First-principles data

[optPBE-vdW] MgSc2Se4 in I-4: formation energy from the elements = -1.43 eV per atom
[PBEsol] Co3NiPt in R3m: formation energy from the elements = 0.05 eV per atom
[HSE06] Ga2Hf2Nb in P4/mbm: formation energy from the elements = -0.48 eV per atom
[mBEEF] Ca8Rh in Fm-3m: formation energy from the elements = -0.12 eV per atom